Simulation summary

Crystal, Symmetry, Functional, Result
Ir2HfAl, "Fm-3m, cubic", r2SCAN meta-GGA, "density of states within about 0.2 eV of the Fermi level 0.866 states/eV per atom; mean Fermi velocity 3.198 10⁵ m/s; Drude plasma energy (mean over directions) 4.804 eV; resistivity times mean free path, ρλ (mean over directions) 8.304 10⁻¹⁶ Ω m²"
InTaS2, "P-6m2, hexagonal", HSE06 hybrid DFT, density of states within about 0.2 eV of the Fermi level 0.333 states/eV per atom; mean Fermi velocity 5.103 10⁵ m/s